{"compound": "Co5Rh2Ir", "space_group": "I4/mmm", "method": "PBEsol", "enthalpy of formation [eV/atom]": 0.06}
{"compound": "Mg4Pd5Au", "space_group": "P4/mmm", "system": "(110) surface, 9.1 Å film", "method": "HSE06", "vacuum work function [eV]": 4.13}
{"compound": "cubic K2GeF6", "system": "(110) slab, film 11.6 angstroms in thickness", "method": "HSE06", "calculated Eg (direct) [eV]": 8.517}
{"compound": "In2PAs", "space_group": "Pmn2_1", "system": "(010) slab, film 17.0 angstroms in thickness", "method": "r²SCAN", "conduction band minimum below the vacuum level [eV]": 4.14}
{"compound": "Pt4SSe4Te3", "space_group": "P1", "system": "Bi_Se center (site 4 of 4), 1 in every 8 substituted", "method": "rVV10", "substitution energy [eV]": 0.21}
{"compound": "AgPt4", "system": "(101) thin film, ~10 Å thick ({531} of the parent cubic lattice), outermost Pt replaced by Ni", "method": "r²SCAN", "near-Fermi-level density of states (DOS, window half-width ≈ 0.2 eV) [states/eV per atom]": 0.865, "degree of spin polarisation around EF [%]": -5.56, "largest local magnetic moment (spin contribution) [μB]": 1.128}
{"compound": "AgTi2", "space_group": "I4/mmm", "system": "Cd_Ti center, x_Cd = 25%", "method": "WC", "near-Fermi-level density of states (DOS, window half-width ≈ 0.4 eV) [states/eV per atom]": 1.022}
{"compound": "TiK2Br4I2", "space_group": "C2/m", "system": "(001) slab, film 6.2 angstroms in thickness", "method": "TPSS", "calculated band-gap energy [eV]": 1.36}